First-principles data

Calculations on CIN [#160] with AFQMC yield a cohesive energy per atom of 4.044 eV/atom.
Calculations on KGeP [#160] with AFQMC yield a cohesive energy per atom of 3.142 eV/atom.
Calculations on Sr2S3 [#2] with AFQMC yield a cohesive energy per atom of 4.286 eV/atom.
Calculations on CaO [Pm-3m] with AFQMC yield a cohesive energy per atom of 4.997 eV/atom. Measurements on CaO (Fm-3m) find a cohesive energy of 5.505 eV per atom (atomization energy per formula unit).
Calculations on carbon dioxide [#136] with AFQMC yield a cohesive energy per atom of 5.695 eV/atom.
With AFQMC, we obtain for BiInSe3 [#160] a cohesive energy per atom of 3.139 eV/atom.
Calculations on lithium aluminum disulfide [#166] with AFQMC yield a cohesive energy per atom of 4.074 eV/atom.
With AFQMC, we obtain for Sr2AsCl [#166] a cohesive energy per atom of 3.816 eV/atom.
With AFQMC, we obtain for AlPSSe3 [#1] a cohesive energy per atom of 3.520 eV/atom.
Calculations on Li2SiSO6 [#146] with AFQMC yield a cohesive energy per atom of 4.750 eV/atom.
Calculations on ordered Sn0.5Si2.5N4 [#216] with AFQMC yield a cohesive energy per atom of 5.584 eV/atom.
Calculations on cadmium monosulfide [#63] with AFQMC yield a cohesive energy per atom of 2.640 eV/atom. In experiments on CdS (P63mc), the cohesive energy is 538 kJ/mol, or 2.79 eV per atom (heats of formation).